First-principles data

* gas-phase negative ion formation via e⁻ + SnF4 → SnF3 + F⁻: r2SCAN-D4//ωB97X-D3(BJ) (remark: not checked against measurements) thermochemical threshold energy at 0 K 1.17 eV
* gas-phase dissociative electron attachment e⁻ + TiCl2(NEtMe) → TiCl2 + NEtMe⁻: PBE0-D3(BJ)//ωB97X-D3(BJ) (remark: not checked against measurements) thermochemical threshold energy at 0 K 2.86 eV
* the gas-phase ion-pair formation e⁻ + In(OMe) → In⁺ + OCH3⁻ + e⁻: CCSD(T)//ωB97X-D3(BJ) (remark: not checked against measurements) thermochemical threshold energy at 0 K 7.68 eV
* gas-phase negative ion formation via e⁻ + CF3SO3H → CF3SO3 + H⁻, parent molecule: trifluoromethanesulfonic acid: B2GP-PLYP-D3(BJ)//ωB97X-D3(BJ) (remark: not checked against measurements) thermochemical threshold energy at 0 K 4.12 eV